When trigonal Zn2SeTe (P3m1) is calculated with PET-OMat-S (machine-learned potential), the frequency of the lowest Γ-point optical mode (negative values denote imaginary frequencies) is 43.78 1/cm. We ran PBE on rhombohedral ScBiAl2O6 (R3) (+1.6% strain applied along the [0001] axis) and found that its frequency of the lowest Γ-point optical mode (negative values denote imaginary frequencies) is 129.6 1/cm, its mean electronic dielectric constant ε∞ is 5.195, its isotropically averaged refractive index n(λ → ∞) is 2.279 and its Δn (ne − no) is -0.025. When cubic NiSc (Pm-3m) ((001) biaxial strain, ε∥ = +3%, ε⊥ = 0) is calculated with PBEsol, the frequency of the lowest Γ-point optical mode (negative values denote imaginary frequencies) is 174.3 1/cm. We ran r2SCAN on trigonal AgCuBr2 (P3m1) and found that its frequency of the lowest Γ-point optical mode (negative values denote imaginary frequencies) is 20.13 1/cm. We ran PBE on trigonal CdHgS2 (P3m1) (+1.5% (0001) biaxial strain) and found that its frequency of the lowest Γ-point optical mode (negative values denote imaginary frequencies) is 33.53 1/cm. When Ru3Ni (Immm) is calculated with PET-OMat-S (machine-learned potential), the frequency of the lowest Γ-point optical mode (negative values denote imaginary frequencies) is -108.2 1/cm. When orthorhombic GeTeO4 (Cmmm) (constrained to the SnTeO4 lattice) is calculated with MACE-MPA-0+D3(BJ) (machine-learned potential), the frequency of the lowest Γ-point optical mode (negative values denote imaginary frequencies) is -243.8 1/cm. We ran MACE-MPA-0 (machine-learned potential) on orthorhombic Fe2Co3Pt3 (Fmmm) and found that its frequency of the lowest Γ-point optical mode (negative values denote imaginary frequencies) is 47.96 1/cm. We ran PET-OMat-S (machine-learned potential) on tetragonal LaSc (P4/mmm) (-1% (001) biaxial strain) and found that its frequency of the lowest Γ-point optical mode (negative values denote imaginary frequencies) is 149.3 1/cm. We ran PBE on LaI3 (P63/m) and found that its frequency of the lowest Γ-point optical mode (negative values denote imaginary frequencies) is 39.35 1/cm, its mean electronic dielectric constant ε∞ is 5.376, its isotropically averaged refractive index n(λ → ∞) is 2.319 and its Δn (ne − no) is 0.137. When trigonal In2AlP3 (P3m1) (+1% (11-20) biaxial strain) is calculated with PBE, the frequency of the lowest Γ-point optical mode (negative values denote imaginary frequencies) is 50.81 1/cm. We ran PBEsol on hexagonal W3AlC2 (P63/mmc) and found that its frequency of the lowest Γ-point optical mode (negative values denote imaginary frequencies) is 32.85 1/cm.